Simulation summary

Compound  Space group  Functional  Result
orthorhombic Au5Cr  Cmmm, no. 65  r2SCAN meta-GGA  mean Bader basin volume (Cr) 11.2 Å³; mean Bader basin volume (Au) 18.4 Å³
PbInTiI6  P1  r²SCAN+U+rVV10  nearest neighbours (Ti–I) 2.77 Å; nearest neighbours (Pb–I) 3.15 Å; nearest neighbours (In–I) 3.34 Å
tetragonal Bi3Ba5F  I4/mcm, no. 140  r²SCAN+rVV10  hole mass (in the ab plane) 0.39 m_e; hole mass (along c) 2.0 m_e
orthorhombic La4N2Te3  Pnma, no. 62  r²SCAN+rVV10  electron density of states mass 1.2 m_e; effective density of conduction states at 300 K 3.4e+19 per cm³; distance to the next conduction band 0.00 eV; hole mass 0.59 m_e; hole density of states mass 1.4 m_e; effective density of valence states at 300 K 4.1e+19 per cm³